octafluorocyclobutane adsorbed on α-quartz SiO2(0001) with 9.7 geminal silanols per nm², undissociated, 0.70 molecules/nm² by ωB97M-V//r²SCAN+rVV10 (remark: the same calculation in r2SCAN+rVV10 missed its lab check) → adsorption energy E_ads (negative = exothermic) -0.35 eV
amorphous InGaZnO4 of low density (5.53 g/cm³), Ga atom (bonded to 5 O; 3.90 Å from the defect) at interstitial H (charge -1; as a hydroxyl; nearest metals In at 2.5 Å, In at 2.7 Å, Ga at 2.9 Å, In at 3.0 Å and Ga at 3.0 Å) by r²SCAN (remark: such values missed their lab check; a learned potential made the glass; it may ionize in a larger cell; metals trap two of the electrons, and in HSE06 such forms are almost never as stable as charge +1) → gallium-71 quadrupolar coupling C_Q -11.5 MHz, EFG tensor asymmetry 0.59